Calculated properties

compound	case	theory	remark	ΔE_B(Ti 2p3/2) relative to the substrate line [eV]
bare C54-TiSi2(001)	surface Ti atom (bonded to 8 Si, and to S of the adsorbate; level with the adsorbate-free surface's top heavy atom) beside reacted SO2 (split into 2 × O (on Si and Ti) and S (on Si and Ti)), coverage 0.64 per nm²	PBEsol ΔSCF on r2SCAN+rVV10 geometries	its lab check passed, but had no case like this; the thin slab distorts; the surface is metastable, as it has a lower form; other products may be lower	0.56